DFT results

Q: What does r2SCAN+SOC give for HfTiInN (#164)?
A: The N(E) within ~0.2 eV of EF is 0.407 states/eV per atom.

Task: estimate the mTASK result for RuRh2Pd (P4/mmm).
Answer: N(E) within ~0.2 eV of EF 1.034 states/eV per atom and average electron speed at the Fermi level 4.911 10⁵ m/s

Q: What does SG4 give for a film with its surfaces parallel to the (110) planes of TiRuIrAl (t ≈ 11 Å, outermost Al atoms replaced with In)?
A: The N(E) within ~0.2 eV of EF is 0.545 states/eV per atom.

Q: What does r2SCAN give for an YNi2Ga(11-20) slab (#194) (10.2 Å thick film)?
A: The N(E) within ~0.2 eV of EF is 0.627 states/eV per atom.